Calculated properties

[DFT-r2SCAN] alpha-quartz silicon dioxide in P3221, No. 154, interstitial O (O_i), charge +1, C1 symmetry, atom: the defect's O, with 1 O and 1 Si as neighbours: bond angle O-O-Si = 117 degrees